Q: What does r2SCAN on r2SCAN+rVV10 geometries give for a free-standing (011) film of 8 cation layers cut from polar orthorhombic (Pca21) Hf0.5Zr0.5O2 (polar axis c, Hf and Zr in alternate planes, with 3 HF taken up on each face per 37 Å² cell) (remark: not checked against measurements; includes the effect of the field from its faces' net charge; the bare film is only metastable)?
A: The ΔE_ads per HF vs. the bare slab (exothermic if negative) is -2.005 eV.

Task: estimate the r2SCAN on r2SCAN+rVV10 geometries result for a free-standing (001) film of 12 cation layers cut from polar orthorhombic (Pca21) ZrO2 (polar axis c, 1×2 cell, with 1 × (O²⁻ added on the positive face and O²⁻ taken off on the negative face) per 53 Å² cell) (remark: not checked against measurements; rough, as the bare film leaves this phase).
Answer: surface charge-pair formation energy E_f with respect to the clean film (per pair, negative when favoured) 2.042 eV

Task: estimate the one-shot HSE06 on r2SCAN+rVV10 orbitals and geometries result for a free-standing (010) slab of polar orthorhombic (Pca21) HfO2 with 6 cation layers (polar axis along c, 2 NH3 adsorbed on each surface per 26 Å² cell) (remark: not checked against measurements; the bare film is only metastable).
Answer: ΔE_ads per NH3 vs. the bare slab (exothermic if negative) -1.080 eV